KYSiS₄ [#4]; r2SCAN; net magnetic moment μ: 0.0 μB/atom
Sb₂SiO₅ [#4]; r2SCAN; calculated lowest direct bandgap: 3.90 eV
CaCdO2 [R-3m]; r2SCAN; net magnetic moment μ: 0.0 μB/atom
K2Na4Sr12O15 [P-3m1]; r2SCAN+rVV10; E_exf per unit area: 9.0 meV/Å^2
Fe₂Co₄PdPt₈Al [#123], (114) facet; r2SCAN (remark: on (114), O next to Fe, H to Pt); r2SCAN activation energy for dissociation of adsorbed H₂O: 0.57 eV
cesium hafnium zirconium nitride CsHf₃ZrN₅ [#160]; r2SCAN+rVV10; average volume per atom: 14 Å³ per atom
RbKAl₂Ta₂O₆F₆ [#44], element: K; a learned potential, harmonic, on a structure that the potential relaxed and DFT didn't; frequency of the softest zone-centre optic mode with a machine-learning interatomic potential (negative when imaginary): 30 cm-1; highest zone-centre mode wavenumber from an ML force field neglecting LO/TO splitting: 958 cm-1; phonon ω_min over cell-doubling q (ML potential, < 0 if imaginary): 24 cm-1; most negative phonon frequency (MLIP, 0 if no imaginary modes): 0 cm-1; phonon ω_max (MLIP): 985 cm-1; average vibrational frequency calculated with a machine-learned force field: 350 cm-1
TaNiGa intermetallic [#63]; r2SCAN; net magnetic moment μ: 0.3 μB/atom
AgZn₃Pd(PO₄)₃ [#15]; r2SCAN+rVV10; average volume per atom: 11 Å³ per atom
nickel tin silicide Ni₃Sn₂Si₂ [#11]; r2SCAN; mass density: 7.14 g/cm^3; energy relative to the most stable decomposition products: 113 meV/atom; cohesive energy: 4.51 eV per atom; N(E_F): 0.27 per eV per atom
cinnabar (HgS); r2SCAN+rVV10; net magnetic moment μ: 0.0 μB/atom
VAsO₄ [#2]; r2SCAN; mass density: 3.08 g/cm^3; cohesive energy: 5.11 eV per atom
Na₃Cd₂SbO₆ [#12], point defect V_Na; r2SCAN, against HSE06's band edges; acceptor ionization energy: 0.92 eV; ionisation energy of the defect's deepest level with respect to the closer band edge: 0.92 eV
Li₇Cu(SO₄)₄·4H₂O [#1]; r2SCAN; bulk elastic modulus: 29 GPa
potassium niobium oxide KNbO₂ [#160], (011̄5) facet; r2SCAN (remark: may be polar); γ_surf: 1.1 J m-2
ruthenium tantalum oxide RuTaO₄ [#65]; a learned potential, on a structure that the potential relaxed and DFT didn't; MLIP-relaxed volume (no DFT relaxation): 11.12 Å³ per atom; MLIP formation energy (MLIP-relaxed structure, no DFT relaxation): -2.107 eV per atom; ML-potential decomposition energy (negative if stable, structure relaxed by the potential and not by DFT): 98 meV/atom